According to LDA, SrGa2Se4 (space group Cccm) has an electron band mass of 0.33 m0.